Calculated properties

GdCuSi (space group P63/mmc)
functional: r2SCAN
d_NN(Cu–Si): 2.36 angstrom
d_NN(Gd–Cu): 3.08 angstrom

Cu3Al (space group P63/mmc)
functional: r2SCAN
first-neighbor distance r(Cu–Cu): 2.56 angstrom
d_NN(Cu–Al): 2.57 angstrom

V2Mn2Ga (space group I4mm)
functional: r2SCAN
d_NN(V–Mn): 2.58 angstrom
d_NN(Mn–Ga): 2.65 angstrom

Rb3LiTh2S6 (space group C2/m)
functional: r2SCAN+rVV10
d_NN(Th–S): 2.80 angstrom
d_NN(Li–S): 2.88 angstrom
d_NN(Rb–S): 3.28 angstrom

ZrTi6Pb4 (space group R-3m)
functional: r2SCAN
first-neighbor distance r(Ti–Ti): 2.78 angstrom
d_NN(Zr–Pb): 2.89 angstrom
d_NN(Ti–Pb): 2.91 angstrom

MgV2O4 (space group Pbcm)
functional: r2SCAN+U
d_NN(V–O): 1.95 angstrom
d_NN(Mg–O): 2.05 angstrom

Mg3Ag4 (space group I4/mmm)
functional: r2SCAN
d_NN(Mg–Ag): 2.80 angstrom

ZnMn2(PO4)2·H2O (space group P21/c)
functional: r2SCAN+U
d_NN(H–O): 0.97 angstrom
d_NN(P–O): 1.54 angstrom
d_NN(Zn–O): 1.95 angstrom
d_NN(Mn–O): 2.14 angstrom